Compound, Case, Theory, Remark, Energy of mixing from MoTe2 and WTe2 as such sheets [meV/atom]
ordered Mo0.5W0.5Te2, 2D form, revPBE, doubtful: it includes the strain energy of another functional's geometry, 0.011
ordered Mo0.75W0.25Te2, 2D form, rSCAN, doubtful: it includes the strain energy of another functional's geometry, -1.250
ordered Mo0.25W0.75Te2, 2D form, PET-OMat-S (machine-learned potential), doubtful: the cell and its end members may not have kept one structure, -0.792
Mo2WTe6, 2D form, LAK, doubtful: it includes the strain energy of another functional's geometry, -1.456